Computed values

Formula & Symmetry & System & Functional & Result \\
\hline
Co$_{2}$SiGe & Pm & 4/4 superlattice & DFT-LDA & N(E) within ~0.4 eV of E$_{F}$ 0.629 states/eV per atom \\
Nb$_{3}$Sb & Pm$\bar{3}$n & - & MS-B86bl & N(E) within ~0.4 eV of E$_{F}$ 0.712 states/eV per atom \\
SnTi$_{2}$ & P6$_{3}$/mmc & - & DFT (PBEsol) & N(E) within ~0.4 eV of E$_{F}$ 0.909 states/eV per atom \\
AlNbZr & P4/nmm & - & DFT (PBEsol) & N(E) within ~0.4 eV of E$_{F}$ 0.856 states/eV per atom \\
AuNi$_{4}$ & Immm & - & r2SCAN meta-GGA & N(E) within ~0.4 eV of E$_{F}$ 1.161 states/eV per atom; spin polarisation in the vicinity of the Fermi level -73.29 %; maximum atom-resolved spin moment 0.761 μ_B \\
1T-VTe2 & P-3m1 & - & rev-vdW-DF2 & N(E) within ~0.4 eV of E$_{F}$ 0.851 states/eV per atom; spin polarisation in the vicinity of the Fermi level 21.05 %; maximum atom-resolved spin moment 0.776 μ_B \\
In$_{2}$PdCuAu$_{6}$ & P3m1 & 1/1 superlattice & r2SCAN meta-GGA & N(E) within ~0.4 eV of E$_{F}$ 0.339 states/eV per atom \\
NbVSe4 & R3m & 1 + 1 superlattice & rev-vdW-DF2 & N(E) within ~0.4 eV of E$_{F}$ 0.541 states/eV per atom; spin polarisation in the vicinity of the Fermi level -15.70 %; maximum atom-resolved spin moment 0.709 μ_B \\
AlTiNa$_{2}$Te$_{4}$ & P$\bar{3}$m1 & 1/1 superlattice & DFT (PBEsol) & N(E) within ~0.4 eV of E$_{F}$ 0.372 states/eV per atom; spin polarisation in the vicinity of the Fermi level 51.49 %; maximum atom-resolved spin moment 0.667 μ_B \\
Mo & P6/mmm & - & r²SCAN+rVV10 & N(E) within ~0.4 eV of E$_{F}$ 1.122 states/eV per atom \\
Hf2Zr2FeCoNi2 & Amm2 & 2 + 2 superlattice & rMS-RPBEl & N(E) within ~0.4 eV of E$_{F}$ 0.812 states/eV per atom \\
MoNbCN & P$\bar{3}$m1 & 2/2 superlattice & vdW-DF & N(E) within ~0.4 eV of E$_{F}$ 0.573 states/eV per atom \\
RuMoSi & Pnma & - & WC & N(E) within ~0.4 eV of E$_{F}$ 0.826 states/eV per atom \\
AlB2-type NbB2 & P6/mmm & - & WC+SOC & N(E) within ~0.4 eV of E$_{F}$ 0.348 states/eV per atom \\
ZnFeZr$_{2}$ & P4/mmm & - & r2SCAN meta-GGA & N(E) within ~0.4 eV of E$_{F}$ 0.705 states/eV per atom; spin polarisation in the vicinity of the Fermi level -2.78 %; maximum atom-resolved spin moment 1.831 μ_B \\
Mn$_{4}$ZrLa & Pmma & 2/2 superlattice & DFT (PBEsol) & N(E) within ~0.4 eV of E$_{F}$ 1.309 states/eV per atom; spin polarisation in the vicinity of the Fermi level 6.11 %; maximum atom-resolved spin moment 2.191 μ_B; E$_{MAE}$ (easy axis > 0) -0.031 meV/atom; volumetric magnetocrystalline anisotropy K$_{mc}$ (positive for easy axis, negative for easy plane) -0.332 MJ/m³; m$_{L}$ (most magnetic element) -0.008 μ_B \\